Simulation summary

Crystal; Space group; Case; Functional; Surface energy σ [J/m²]
InAl2P2As; I-4m2; (100)-oriented surface, 8.0 Å thin film; r2SCAN meta-GGA; 0.85